Calculations on O<sub>4</sub>Ti<sub>2</sub>V (C2/c, No. 15) (start: HSE06) with DFT (HSE06) yield a bandgap of the HSE06 calculation used as input to G0W0 of 2.02 eV.